Computed values

compound  space group  case  method  result
intermetallic Y3Cu2Ga(010) slab  Cmcm  -  the study of adsorption in HSE06 (starting from r2SCAN+rVV10's structures)  adsorption energy of H by HSE06 -0.822 eV
double perovskite Ca2ScTaO6(10-1) slab  -  -  the study of adsorption in HSE06 (starting from r2SCAN's structures)  adsorption energy of H by HSE06 0.81 eV
beta-aluminium titanate(011) slab  -  -  the study of adsorption in HSE06 (starting from r2SCAN's structures)  adsorption energy of H by HSE06 -0.15 eV
copper(I) phosphate(0001) slab  P-3m1  -  the study of adsorption in HSE06 (starting from r2SCAN's structures)  adsorption energy of H by HSE06 1.12 eV
CdIn4Sb4Se  R3m  (11-20) surface  the study of adsorption in HSE06 (starting from r2SCAN+rVV10's structures)  adsorption energy of H by HSE06 0.75 eV
Ga2GeTe  I-42d  (110) surface  the study of adsorption in HSE06 (starting from r2SCAN's structures)  adsorption energy of H by HSE06 0.11 eV
FeB-type YNi(101) slab  -  -  the study of adsorption in HSE06 (starting from r2SCAN's structures)  adsorption energy of H by HSE06 -0.77 eV; adsorption energy of CO by HSE06 -2.376 eV; adsorption energy of H less that of CO by HSE06 1.61 eV
yttrium copper germanide (YCu4Ge2)  P42/mnm  (211) face  the study of adsorption in HSE06 (starting from r2SCAN's structures)  adsorption energy of H by HSE06 -0.395 eV; adsorption energy of CO by HSE06 -0.67 eV; adsorption energy of H less that of CO by HSE06 0.28 eV